Computed values

At the DFT-HSE06 level, a chlorine-on-carbon substitution complexed with a vanadium-on-silicon substitution in 4H-SiC (4H structure, defect charge +1, electron spin 3/2, C and Si lattice sites both quasicubic, nearly Cs-symmetric) shows a net spin on all the C atoms of 0.30 electrons, a net spin on all the Cl atoms of 0.06 electrons, a net spin on all the Si atoms of 0.82 electrons and a net spin on all the V atoms of 1.82 electrons.